DFT results

DFT-PBEsol predicts that a (11-20)-oriented Hg4Se5Zn surface (R3m, rhombohedral) (6.4 Å thick layer) has a calculated energy gap of 0.82 eV.